Lithium replacing zinc in CdZn4Te4Se in No. 44 (crystallographic site 4d, (x, y, z) = (0, 0.4, 0.03)) was studied in HSE, where its acceptor level (0/-) above Ev equals 0.04 eV and its acceptor level (0/-) below Ec equals 1.98 eV.

A sulfur vacancy in Ag2HgGeS4 in No. 121 was studied in HSE, where its transition level (2+/0) above Ev equals 0.65 eV and its transition level (2+/0) below Ec equals 0.57 eV.